Simulation summary

Task: estimate the DFT (PBE) result for a (110)-oriented CoMoSi surface (space group F-43m, No. 216) (film thickness 9.8 Å).
Answer: surface energy 1.84 J/m²

Task: estimate the DFT (PBE) result for an In substitutional on Sn (In<sub>Sn</sub>) in a sheet of AsSe<sub>3</sub>Sn (substitution level 1/6) (remark: doubtful).
Answer: net spin moment of the cell 0.500 μB and largest spin moment on one atom 0.052 μB

Task: estimate the DFT (PBEsol) result for a neutral F interstitial in Cu2O (space group Pn-3m) (24-atom cell) (remark: doubtful: the moment doesn't fit the electron count, so bands are partly filled on this k-mesh).
Answer: calculated widest gap near the Fermi level 0.206 eV and calculated gap between filled and empty levels 0.000 eV
Experiment gives undoped Cu2O (Pn-3m) a band gap of 2.1 eV (298 K).

Q: What does HSE06@PBE give for the (110) surface of Sr2HfSiO6 (space group Fm-3m) (8.2 Å film)?
A: The calculated band gap is 2.77 eV.